Computed values

| Crystal | Space group | Functional | Remark | Bulk modulus [GPa] |
|---|---|---|---|---|
| MnAuPt₆ | Fm-3m, No. 225 | DFT-HSE06 | not the ground state | 222 |